Calculated properties

r²SCAN+rVV10 predicts that defect chalcopyrite CdIn₂Se₄ has a magnetic moment per atom of 0.00 μB/atom.
hybrid DFT (HSE06) gives tetragonal strontium gallium tantalum oxide Sr₂GaTaO₆ (I4/m) a magnetic moment per atom of 0.00 μB/atom.
r²SCAN+rVV10 predicts that rhombohedral ordered Mg₀.₅Cd₁.₅F₃ (R32) has a magnetic moment per atom of 0.00 μB/atom.
DFT (r2SCAN) predicts that rhombohedral Pb₂ScTaO₆ has a magnetic moment per atom of 0.00 μB/atom.
DFT (r2SCAN) predicts that orthorhombic rubidium thallium fluoride RbTlF₂ (Pmmn) has a magnetic moment per atom of 0.00 μB/atom.
DFT (r2SCAN) gives cubic LiPt₂Al intermetallic (Fm-3m) a magnetic moment per atom of 0.00 μB/atom.
r²SCAN+rVV10 predicts that CsHgSO4 (C2/m) has a magnetic moment per atom of 0.00 μB/atom.
hybrid DFT (HSE06) predicts that cubic lithium telluride Li₂Te (F-43m) has a magnetic moment per atom of 0.00 μB/atom.